DFT results

[r2SCAN] trigonal CoPt₂Ni₂Si₄ (P3m1, #156): density of states within about 0.2 eV of the Fermi level = 0.455 states/eV per atom
[PBE] MgTe (F-43m): hole mass (harmonic mean over directions) = 0.420 m_e
[SevenNet-l3i5 (machine-learned potential)] ScGaAl2N4 (Cm), at 10 GPa: volume = 11.3 Å³ per atom
[PBE] hexagonal ZrMoS₄ (P6̄m2, #187) (remark: doubtful: it includes the strain energy of another functional's geometry): formation energy = -1.04 eV per atom